First-principles data

GaCrO3 (C2/c) by r²SCAN+U → mean net atomic charge of Ga from Bader analysis 1.94 e, mean net atomic charge of Cr from Bader analysis 1.90 e, mean net atomic charge of O from Bader analysis -1.28 e
Ba4PtGa3 (Pmm2) by r2SCAN meta-GGA → mean net atomic charge of Ba from Bader analysis 1.08 e, mean net atomic charge of Pt from Bader analysis -1.67 e, mean net atomic charge of Ga from Bader analysis -0.89 e
Nb₅HfC₆ (C2/m) by r2SCAN meta-GGA → mean net atomic charge of Hf from Bader analysis 2.04 e, mean net atomic charge of Nb from Bader analysis 1.85 e, mean net atomic charge of C from Bader analysis -1.88 e
AgPd₆W (P4/mmm) by r2SCAN meta-GGA → mean net atomic charge of W from Bader analysis 1.21 e, mean net atomic charge of Pd from Bader analysis -0.22 e, mean net atomic charge of Ag from Bader analysis 0.08 e
CuIr₂Ti (P4/mmm) by r2SCAN meta-GGA → mean net atomic charge of Ti from Bader analysis 1.60 e, mean net atomic charge of Ir from Bader analysis -0.86 e, mean net atomic charge of Cu from Bader analysis 0.11 e
Ag₅PdMg₆ (P2/m) by r2SCAN meta-GGA → mean net atomic charge of Mg from Bader analysis 1.56 e, mean net atomic charge of Pd from Bader analysis -1.99 e, mean net atomic charge of Ag from Bader analysis -1.47 e
Mn₃NiZn₂O₈ (C2/m) by r²SCAN+U → mean net atomic charge of Zn from Bader analysis 1.35 e, mean net atomic charge of Ni from Bader analysis 1.31 e, mean net atomic charge of Mn from Bader analysis 1.89 e, mean net atomic charge of O from Bader analysis -1.21 e
Al₇AgSr₂ (P4mm) by r2SCAN meta-GGA → mean net atomic charge of Sr from Bader analysis 1.33 e, mean net atomic charge of Ag from Bader analysis -1.80 e, mean net atomic charge of Al from Bader analysis -0.12 e
C19H12ClN5O2S (P-1) by r²SCAN+rVV10 → mean net atomic charge of C from Bader analysis 0.34 e, mean net atomic charge of H from Bader analysis 0.09 e, mean net atomic charge of O from Bader analysis -1.12 e, mean net atomic charge of N from Bader analysis -1.10 e, mean net atomic charge of S from Bader analysis 0.33 e, mean net atomic charge of Cl from Bader analysis -0.24 e
C₂₄H₁₀F₁₀Hg (P1̄) by r²SCAN+rVV10 → mean net atomic charge of Hg from Bader analysis 0.67 e, mean net atomic charge of C from Bader analysis 0.23 e, mean net atomic charge of H from Bader analysis 0.06 e, mean net atomic charge of F from Bader analysis -0.68 e
C₆H₇Br₂NO (P2₁/c) by r²SCAN+rVV10 → mean net atomic charge of C from Bader analysis 0.26 e, mean net atomic charge of H from Bader analysis 0.15 e, mean net atomic charge of O from Bader analysis -1.15 e, mean net atomic charge of N from Bader analysis -1.33 e, mean net atomic charge of Br from Bader analysis -0.06 e
CrInMnSe₃ (Cmcm) by r2SCAN meta-GGA → mean net atomic charge of Mn from Bader analysis 1.01 e, mean net atomic charge of In from Bader analysis 0.65 e, mean net atomic charge of Cr from Bader analysis 1.21 e, mean net atomic charge of Se from Bader analysis -0.96 e
RbFeZrSe3 (P21/m) by r²SCAN+rVV10 → mean net atomic charge of Rb from Bader analysis 0.81 e, mean net atomic charge of Fe from Bader analysis 0.59 e, mean net atomic charge of Zr from Bader analysis 1.91 e, mean net atomic charge of Se from Bader analysis -1.10 e
Sn₂AlMg₃ (Cmmm) by r2SCAN meta-GGA → mean net atomic charge of Mg from Bader analysis 1.48 e, mean net atomic charge of Al from Bader analysis -0.90 e, mean net atomic charge of Sn from Bader analysis -1.77 e
C₁₀H₁₂BrNO₃S (P2₁) by r²SCAN+rVV10 → mean net atomic charge of C from Bader analysis 0.13 e, mean net atomic charge of H from Bader analysis 0.07 e, mean net atomic charge of O from Bader analysis -1.30 e, mean net atomic charge of N from Bader analysis -1.36 e, mean net atomic charge of S from Bader analysis 3.17 e, mean net atomic charge of Br from Bader analysis -0.04 e
MoTl₂I₄Cl₂ (P1̄) by r²SCAN+U+rVV10 → mean net atomic charge of Tl from Bader analysis 0.67 e, mean net atomic charge of Mo from Bader analysis 1.43 e, mean net atomic charge of I from Bader analysis -0.36 e, mean net atomic charge of Cl from Bader analysis -0.67 e
C₁₂H₁₃BF₂O₄ (P1̄) by r²SCAN+rVV10 → mean net atomic charge of C from Bader analysis 0.29 e, mean net atomic charge of H from Bader analysis 0.06 e, mean net atomic charge of B from Bader analysis 2.48 e, mean net atomic charge of O from Bader analysis -1.26 e, mean net atomic charge of F from Bader analysis -0.86 e
Ir₄Sc₇Y₃ (C2/m) by r2SCAN meta-GGA → mean net atomic charge of Y from Bader analysis 1.52 e, mean net atomic charge of Sc from Bader analysis 1.16 e, mean net atomic charge of Ir from Bader analysis -3.17 e
C₃H₂O₄ (P4₁2₁2) by r²SCAN+rVV10 → mean net atomic charge of C from Bader analysis 1.47 e, mean net atomic charge of H from Bader analysis 0.14 e, mean net atomic charge of O from Bader analysis -1.17 e
C₁₃H₁₀FNO (P1̄) by r²SCAN+rVV10 → mean net atomic charge of C from Bader analysis 0.16 e, mean net atomic charge of H from Bader analysis 0.12 e, mean net atomic charge of O from Bader analysis -1.24 e, mean net atomic charge of N from Bader analysis -1.32 e, mean net atomic charge of F from Bader analysis -0.70 e
CdI (P3̄m1) by r²SCAN+rVV10 → mean net atomic charge of Cd from Bader analysis 0.45 e, mean net atomic charge of I from Bader analysis -0.45 e
AmB₂O₄Cl (P1̄) by r2SCAN meta-GGA → mean net atomic charge of Am from Bader analysis 2.21 e, mean net atomic charge of B from Bader analysis 2.43 e, mean net atomic charge of O from Bader analysis -1.58 e, mean net atomic charge of Cl from Bader analysis -0.73 e
Ni₈MnCa₃ (R3m) by r2SCAN meta-GGA → mean net atomic charge of Ca from Bader analysis 1.25 e, mean net atomic charge of Mn from Bader analysis 0.59 e, mean net atomic charge of Ni from Bader analysis -0.54 e
Nb₃ScMg₂N₆ (C2/m) by r2SCAN meta-GGA → mean net atomic charge of Mg from Bader analysis 1.73 e, mean net atomic charge of Sc from Bader analysis 1.83 e, mean net atomic charge of Nb from Bader analysis 2.03 e, mean net atomic charge of N from Bader analysis -1.90 e
Ni5Pt7 (P-1) by r2SCAN meta-GGA → mean net atomic charge of Ni from Bader analysis 0.43 e, mean net atomic charge of Pt from Bader analysis -0.30 e
AgLa₃ (Imm2) by r2SCAN meta-GGA → mean net atomic charge of La from Bader analysis 0.47 e, mean net atomic charge of Ag from Bader analysis -1.42 e
Bi₃O₄F (C2/c) by r2SCAN meta-GGA → mean net atomic charge of Bi from Bader analysis 1.93 e, mean net atomic charge of O from Bader analysis -1.24 e, mean net atomic charge of F from Bader analysis -0.85 e
Zn₂Au₂La₃Ge₄ (Immm) by r2SCAN meta-GGA → mean net atomic charge of La from Bader analysis 1.59 e, mean net atomic charge of Au from Bader analysis -1.16 e, mean net atomic charge of Zn from Bader analysis 0.08 e, mean net atomic charge of Ge from Bader analysis -0.65 e
NiZr₃Si₂ (Pnma) by r2SCAN meta-GGA → mean net atomic charge of Zr from Bader analysis 1.40 e, mean net atomic charge of Ni from Bader analysis -1.20 e, mean net atomic charge of Si from Bader analysis -1.50 e
KAsSeS (Cc) by r²SCAN+rVV10 → mean net atomic charge of K from Bader analysis 0.82 e, mean net atomic charge of As from Bader analysis 0.63 e, mean net atomic charge of Se from Bader analysis -0.55 e, mean net atomic charge of S from Bader analysis -0.91 e
Al₂Ta₂Hf (P4/mbm) by r2SCAN meta-GGA → mean net atomic charge of Hf from Bader analysis 1.14 e, mean net atomic charge of Ta from Bader analysis -0.28 e
Pt₃RhW (C2/c) by r2SCAN meta-GGA → mean net atomic charge of W from Bader analysis 1.35 e, mean net atomic charge of Rh from Bader analysis -0.06 e, mean net atomic charge of Pt from Bader analysis -0.43 e